{"compound": "Mg2S5Zn3", "space_group": "Imm2", "method": "HSE06+BSE", "index of refraction n at a wavelength of 589 nm accounting for electron-hole attraction": 2.396}
{"compound": "scheelite-type GeO4Zr", "system": "+3% biaxial strain in the (001) plane", "method": "HSE06+BSE", "index of refraction n at a wavelength of 589 nm accounting for electron-hole attraction": 2.222}
{"compound": "CaZnSi2N4", "space_group": "I-4", "method": "HSE06+BSE", "index of refraction n at a wavelength of 589 nm accounting for electron-hole attraction": 2.314}
{"compound": "O4SiSn", "space_group": "I41/a", "method": "HSE06+BSE", "index of refraction n at a wavelength of 589 nm accounting for electron-hole attraction": 2.012}
{"compound": "BaI6K2Sr", "space_group": "R3", "method": "HSE06+BSE", "index of refraction n at a wavelength of 589 nm accounting for electron-hole attraction": 2.000}
{"compound": "HP-clinoenstatite MgO3Si", "system": "-2.25% biaxial strain in the (001) plane, other dimensions held", "method": "HSE06+BSE", "index of refraction n at a wavelength of 589 nm accounting for electron-hole attraction": 1.721, "measured": "unstrained MgO3Si (clinoenstatite): refractive index 1.66 (at 589 nm, single value)"}
{"compound": "AlH5Na2", "space_group": "P4/mmm", "method": "G0W0+BSE", "index of refraction n at a wavelength of 589 nm accounting for electron-hole attraction": 1.766}
{"compound": "FNa3Te", "space_group": "Pm-3m", "method": "HSE06+BSE", "index of refraction n at a wavelength of 589 nm accounting for electron-hole attraction": 2.393}
{"compound": "AlN", "space_group": "Fm-3m", "system": "-1.2% biaxial strain in the (001) plane", "method": "HSE06+BSE", "index of refraction n at a wavelength of 589 nm accounting for electron-hole attraction": 2.349, "measured": "unstrained AlN (P63mc): refractive index 2.11 (at 1550 nm, 300 K)"}
{"compound": "CaGeLi2S2Se2", "space_group": "Fmm2", "method": "G0W0+BSE", "index of refraction n at a wavelength of 589 nm accounting for electron-hole attraction": 2.454}
{"compound": "CaMg3O4", "space_group": "Pmmm", "method": "HSE06+BSE", "index of refraction n at a wavelength of 589 nm accounting for electron-hole attraction": 1.883}
{"compound": "GeMg6O8", "space_group": "Fm-3m", "system": "at 3 GPa", "method": "G0W0+BSE", "index of refraction n at a wavelength of 589 nm accounting for electron-hole attraction": 1.737}